r2SCAN gives Sc2SnP in R-3m a lowest optical phonon at the zone centre (negative if imaginary) of 105.3 cm⁻¹.